Computed values

Compound	Space group	Method	Volume per atom [Å3/atom]
Hf4FeGa	P4/mcc	r²SCAN	19.1